Q: What does r2SCAN+rVV10 give for the reaction BH3(g) + H* → BH2* + H2(g) (exchange with a surface group; the two bonds swap partners) at a surface Si atom at a step's edge on H-covered Si(001)-2×1 with unrebonded SB steps (4.73 nm² cell) (remark: not checked against measurements; a higher saddle may lie on the way; the saddle covers only a later part of the step; the saddle covers only part of the step)?
A: The reverse barrier (from the adsorbed products) is 0.15 eV.

Q: What does DD-PBE0 + transition-state theory with r2SCAN prefactors give for a-SnO₂:H_i (mean over samples) (remark: a learned potential made the glass; the activation energy is too high, to judge by measurements on In-Ga-Zn oxides)?
A: The log10 of the defect's diffusivity in cm²/s (at 100 °C, Fermi level at the conduction band minimum, with trapping at charge -1) is -18.7, the log10 of the defect's diffusivity in cm²/s (at 200 °C, Fermi level at the conduction band minimum, with trapping at charge -1) is -15.1, the log10 of the defect's diffusivity in cm²/s (at 300 °C, Fermi level at the conduction band minimum, with trapping at charge -1) is -12.7 and the log10 of the defect's diffusivity in cm²/s (at 400 °C, Fermi level at the conduction band minimum, with trapping at charge -1) is -11.1.

Task: estimate the DFT (PBEsol) result for molybdenum disilicide (space group P6₂22, no. 180) (C40 structure, in shear on (0001) along [-12-10], other stresses relaxed) (remark: treated as a metal, though r2SCAN gives it a small gap).
Answer: true shear stress (at 1.4% shear strain) 2.09 GPa, true shear stress (at 3.5% shear strain) 5.20 GPa, true shear stress (at 7% shear strain) 10.3 GPa, true shear stress (at 10.5% shear strain) 15.1 GPa, true shear stress (at 14% shear strain) 19.4 GPa and true shear stress (at 17.5% shear strain) 23.1 GPa

Task: estimate the RPBE result for F at the Σ17 symmetric tilt GB in fcc Cu with boundary plane (410) and tilt axis [001] (1.26 solute atoms per nm²) (remark: the same calculation in r2SCAN missed its lab check).
Answer: segregation energy from its most stable site in bulk Cu (negative if bound) (most stable site) -1.00 eV

Q: What does LAK on r2SCAN geometries give for an O atom (bonded to 1 In, 1 Ga and 2 Zn at 1.86 to 2.18 Å) in amorphous InGaZnO4 (cooled at 3 K/ps) (defect-free, quenched sample 6) (remark: such values missed their lab check; a learned potential made the glass; the sign means little, as η is near 1)?
A: The quadrupole coupling C_Q of ¹⁷O is -3.29 MHz.

Task: estimate the r2SCAN ΔSCF result for the nearest metal to an H on metal at an O vacancy holding one H (charge +1) in In-Ga-Zn oxide (amorphous, 1:1:2 metal atomic ratio) (remark: not checked against measurements; a learned potential made the glass; some sites include a lasting rearrangement of the glass).
Answer: scatter (1σ) of the core-level Ga 2p binding-energy shift (over 9 sites where that is Ga) 0.18 eV and scatter (1σ) of the core-level Zn 2p binding-energy shift (over 12 sites where that is Zn) 0.23 eV

Q: What does r2SCAN meta-GGA give for the S_N-Ge_Al complex in wurtzite aluminum nitride (in its lowest form at each charge) (remark: the pair may not be bound; not checked against measurements)?
A: The lowest principal value of the elastic dipole (positive if it expands the crystal) (charge +2, Fermi level at the valence band top) is 11.2 eV, the middle principal value of the elastic dipole (positive if it expands the crystal) (charge +2, Fermi level at the valence band top) is 11.5 eV and the highest principal value of the elastic dipole (positive if it expands the crystal) (charge +2, Fermi level at the valence band top) is 28.6 eV.

Task: estimate the harmonic transition-state theory on r2SCAN+rVV10//rev-vdW-DF2 result for the reaction Co(tmeda)* → Co(CH3N(CH2)CH2CH2N(CH3)CH3)* + H* on Co/Si-terminated CoSi2(110) (tmeda: tetramethylethylenediamine) (remark: the same calculation in rev-vdW-DF2 missed its lab check on barriers).
Answer: log10 of the forward rate constant in s⁻¹ (200 °C) 2.9, log10 of the forward rate constant in s⁻¹ (300 °C) 4.9, log10 of the forward rate constant in s⁻¹ (400 °C) 6.3 and log10 of the backward rate constant in s⁻¹ (300 °C, per site at unit coverages) 2.2

Q: What does r2SCAN+rVV10 give for a single Mo adatom on graphene under 3% of biaxial tension (remark: this method missed its lab check on barriers; functionals disagree on its spin)?
A: The hopping diffusion barrier in the easiest direction is 0.005 eV.

Task: estimate the DD-RSH-CAM result for Pd on Ba's site in tetragonal BaTiO3 (space group P4mm) (remark: the perfect host is probably unstable at 0 K).
Answer: distance from the Pd atom to its nearest neighbour, O (charge +2) 1.86 Å, displacement of the Pd atom from the lattice site (charge +2) 1.06 Å, distance from the Pd atom to its nearest neighbour, O (charge +1) 1.90 Å, displacement of the Pd atom from the lattice site (charge +1) 1.37 Å, distance from the Pd atom to its nearest neighbour, O (charge 0) 2.01 Å and displacement of the Pd atom from the lattice site (charge 0) 1.53 Å

Q: What does BEEF-vdW on rev-vdW-DF2 geometries give for an ordered monolayer of the thiol C6H6S (R-SH → RS* + H*, R = phenyl, H* on a surface anion) on uncoated beta-Ga₂O₃(010) (1.46 molecules per nm², 1 per cell) (remark: this kind of calculation missed its lab check; such changes were mostly too negative)?
A: The change in work function on coating (the step in the vacuum level, with no band bending) is -1.09 eV.

Task: estimate the RPBE//rev-vdW-DF2 result for the reaction Me-amd* → CH3NC(CH3)NCH2* + H* on Ru(10-15) precovered with 17.7 Si per nm² (1.35 nm² cell, Me-amd: N,N'-dimethylacetamidinate) (remark: the surface itself rearranges; the layer is metastable; a lower path, on which other bonds change too, may exist).
Answer: energy of the transition state less that on the clean surface, both relative to the gas 1.19 eV

Task: estimate the HSE06 hybrid DFT result for Y on Al's site next to Y on Al's site in alpha-Al2O3 (space group R-3c) (in its lowest form at each charge) (remark: not checked against measurements).
Answer: relaxation volume (charge -1, Fermi level at the valence band top) 28.9 Å³ and relaxation volume (charge -1, Fermi level at the conduction band bottom) 20.7 Å³

Q: What does r2SCAN+rVV10//rev-vdW-DF2 give for the reaction HI* → H* + I* on Mo(110) precovered with 2.3 acac per nm² (1.75 nm² cell, acac: acetylacetonate) (remark: the same calculation in rev-vdW-DF2 missed its lab check on clean surfaces' barriers; the layer has a lower arrangement that the search missed; the clean surface was searched harder than the layer; the saddle is mainly another motion than the bond's breaking; the clean surface's cell may differ in width; the clean surface's value is doubtful)?
A: The energy of the transition state less that on the clean surface, both relative to the gas is 0.82 eV.

Q: What does rev-vdW-DF2 give for Al(CH₃)₂Cl on Al/Ni-terminated NiAl(110) with preadsorbed Cp (3.7 nm⁻²) (1.64 nm² cell) (remark: this method missed its lab check on clean surfaces; the clean surface's cell may differ in width; it binds differently on the clean surface)?
A: The change in adsorption energy from the clean surface (positive if weaker) is 0.45 eV.

Task: estimate the r2SCAN meta-GGA result for an O atom (of a hydroxyl; neighbours Ga at 1.92 Å (which has 4 O), In at 2.17 Å (6 O), In at 2.46 Å (6 O); H at 0.998 Å; 1.0 Å from the defect) at interstitial H (charge +1; as a hydroxyl; nearest metals Ga at 2.5 Å, In at 2.6 Å, Ga at 2.6 Å, In at 2.7 Å and In at 2.8 Å) in In-Ga-Zn oxide (amorphous, 3:2:1 metal atomic ratio) (remark: not checked against measurements; a learned potential made the glass; without the cell's charged background, about 0.2 eV higher per unit of positive charge; with the core hole its sign may differ).
Answer: initial-state O 1s binding-energy shift (relative to its element's mean in the defect-free film) 0.82 eV and initial-state O 1s binding-energy shift (relative to the same atom without the defect) 1.45 eV

Q: What does r2SCAN+rVV10 give for O-covered Ir(100) at a coverage of 10.2 O atoms/nm², starting from the clean surface (1.18 nm² cell) (remark: a rebuilt layer, which a real surface needn't reach)?
A: The mean Bader charge before the modification (surface Ir bonded to 2 O of the added atoms) is -0.06 e, the mean Bader charge after the modification (surface Ir bonded to 2 O of the added atoms) is 0.63 e, the mean length of the intact back bonds to Ir before the modification (surface Ir bonded to 2 O of the added atoms) is 2.676 Å and the mean length of the intact back bonds to Ir after the modification (surface Ir bonded to 2 O of the added atoms) is 2.755 Å.

Task: estimate the r2SCAN-D4/SMD//B3LYP-D4 with no outer waters result for the aqueous ligand-exchange step [TaO(OH)₄(H₂O)]⁻ + C₃H₆O₃ = [Ta(C₃H₄O₃)(OH)₄]⁻ + 2 H₂O (ligand, in any protonation state: L-lactate) (remark: not checked against measurements, and ωB97M-V/SMD's mean absolute error on binding constants is 9.3 log units).
Answer: log10 of the equilibrium constant at 25 °C 12.3

Q: What does r2SCAN+rVV10 give for the band of the antisymmetric Ru-C stretch of C bonded to O and Ru (one mode per cell) at the reacting site after the step O-Ru(C5H5)(CO)2* + H2O → O-Ru(OH)(CO)2* + CpH (earlier: RuCpEt(CO)2 binds at O-H and loses Et as C2H6) on α-cristobalite SiO2(101) with 4.9 single silanols per nm² (1.6 nm² cell) (remark: not checked against measurements; the product may have lower forms; less sure, as it couples to atoms that were held)?
A: The infrared intensity (per cell, field normal to the surface) is 0.6 km/mol.

Task: estimate the r2SCAN meta-GGA result for an extra Cl atom in amorphous Ir45Ta55 (in one cell, at the highest saddle of the easiest endless path, with nearby atoms Ir 2.27, Ta 2.31, Ta 2.34, Ta 2.40, Ta 2.49, Ta 2.90 Å away, without zero-point energy) (remark: not checked against measurements; a site's energy may be too low, if the glass itself settled; a most stable site has a host atom moved to another place, and a lower one may have been missed; for H in metallic glasses such barriers are mostly above the measured ones; a learned potential made the glass).
Answer: activation energy of diffusion 2.73 eV

Task: estimate the r2SCAN-D4 on a saddle from the learned potential OrbMol-v2 result for CoCl₂ + CH₄ → CoH(CH₃)Cl₂ (gas phase, oxidative addition) (remark: not checked against measurements; DFT didn't confirm this saddle).
Answer: transition-state electronic energy relative to the separated reactants (quartet path) 240.6 kJ/mol

Q: What does rev-vdW-DF2 give for an ordered monolayer of the sulfonic acid C4H10O3S (R-SO3H → RSO3* + H*, R = butyl, H* on a surface anion) on bare monoclinic HfO₂(1̄11) substrate (2.29 molecules per nm², 1 per cell) (remark: this kind of calculation missed its lab check; such tilts were far too large)?
A: The tilt of the tails from the surface normal is 94 degrees.

Task: estimate the RPBE result for a single Au adatom at an A step (with a square microfacet) of Mg(0001) (remark: the adatom is metastable, as it's lower once it enters or rearranges the surface).
Answer: energy at the step's foot relative to the terrace -0.688 eV

Q: What does r2SCAN+rVV10 give for the reaction BCl3 → BCl2* + Cl* (dissociative adsorption) on bare β-Si3N4(0001) (1.50 nm² cell) (remark: this method missed its lab check on barriers; no saddle was found; the barrier from the intact adsorbed state is unknown)?
A: The activation barrier (from the start of the path) is 0.00 eV.